Sr3TeSe2 (Immm), hole carriers by r2SCAN + spin-orbit coupling => highest power factor over relaxation time (with a coefficient of at least 100 microvolt per K, 300 K) 4.0 ×10¹⁰ W/(m K² s)
BaCuTiS3 (Cmcm) by r2SCAN => mean phonon frequency (Ba) 88 cm-1, mean phonon frequency (Cu) 134 cm-1, mean phonon frequency (Ti) 175 cm-1, mean phonon frequency (S) 241 cm-1
Zn(AsF6)F (Imma) by r2SCAN => strongest infrared line 622 cm-1, strongest infrared line's intensity 411 km/mol, total infrared intensity 1906 km/mol, highest polar longitudinal frequency 795 cm-1
AgZn3(CO3)4 (C2), at T = 600 K by r2SCAN => median free path (heat carriers) 7.6 nm, median speed (heat carriers) 2.8 km/s, median lifetime (heat carriers) 2.3 ps
beta-lithium nitridoborate, electron carriers by HSE06 + spin-orbit coupling => highest power factor over relaxation time (300 K) 9.6 ×10¹⁰ W/(m K² s), highest power factor over relaxation time (600 K) 23 ×10¹⁰ W/(m K² s), highest power factor over relaxation time (900 K) 40 ×10¹⁰ W/(m K² s)
LaAlIrO6 (P-31c), at T = 300 K by r2SCAN => lattice thermal conductivity within one 100 nm grain (a) 3.9 W/(m K), lattice thermal conductivity within one 100 nm grain (b) 3.9 W/(m K), lattice thermal conductivity within one 100 nm grain (c) 3.1 W/(m K)
Nd3AgSiSe7 (P63) by r2SCAN+rVV10 => vibrational free energy (50 K) 27 meV/atom, vibrational free energy (100 K) 22 meV/atom, vibrational free energy (200 K) -1 meV/atom, vibrational free energy (298 K) -35 meV/atom, vibrational free energy (600 K) -182 meV/atom, vibrational free energy (1000 K) -437 meV/atom
Hf2ZrGeO8 (I-42m) by r2SCAN => strongest Raman line 341 cm-1, strongest Raman line percent of area 22, strongest Raman line efficiency 100 ×10⁻⁹ per cm per sr, total Raman efficiency 460 ×10⁻⁹ per cm per sr, mean electronic permittivity 4.61
PdInTaO6 (P42nm), at T = 600 K by r2SCAN => frequency below which heat is carried in 100 nm grains (50%) 84 cm-1, frequency below which heat is carried in 100 nm grains (90%) 208 cm-1
InGa2CrS6 (C2/c) by r2SCAN (remark: without LO-TO splitting) => highest zone-center phonon 398 cm-1
fresnoite (Ba2TiSi2O8), electron carriers by HSE06 + spin-orbit coupling => highest power factor over relaxation time (300 K) 8.1 ×10¹⁰ W/(m K² s), highest power factor over relaxation time (600 K) 8.5 ×10¹⁰ W/(m K² s), highest power factor over relaxation time (900 K) 6.9 ×10¹⁰ W/(m K² s)
Hf2TiC3 (P-3m1) by r2SCAN => states at Fermi level with spin-orbit coupling 0.13 per eV per atom, cohesive energy with spin-orbit coupling 7.60 eV/atom
Sr6Se5S (C2/m), at 600 K by r2SCAN+rVV10 => cubic forces at classical thermal displacements percent of harmonic 26, four phonon percent of heat carrying phonons scattering 18
HgGeTe (P3m1) by HSE06 + spin-orbit coupling => undoped Seebeck coefficient with scattering by density of states (300 K) -5 μV/K, undoped Seebeck coefficient with scattering by density of states (600 K) -8 μV/K, undoped Seebeck coefficient with scattering by density of states (900 K) -11 μV/K
Sr3Ga2P4 (Pnnm), electron carriers by r2SCAN + spin-orbit coupling (remark: The undoped crystal's own electrons and holes change the coefficient by 10 μV/K or more up to 10¹⁸ per cm³ at 900 K, and the second set's often at heavier doping and lower temperature too. Those values hang on the gap, and on giving electrons and holes the same relaxation time. r2SCAN usually makes a gap too narrow. HSE06 gives these bands a gap of 1.20 eV) => highest power factor over relaxation time (300 K) 11 ×10¹⁰ W/(m K² s), highest power factor over relaxation time (600 K) 24 ×10¹⁰ W/(m K² s), highest power factor over relaxation time (900 K) 35 ×10¹⁰ W/(m K² s)
Y2IrAl4Ge2 (I4/mmm) by PBEsol + spin-orbit coupling => superconducting temperature at other mu star (0.10) 0.00 K, superconducting temperature at other mu star (0.16) 0.00 K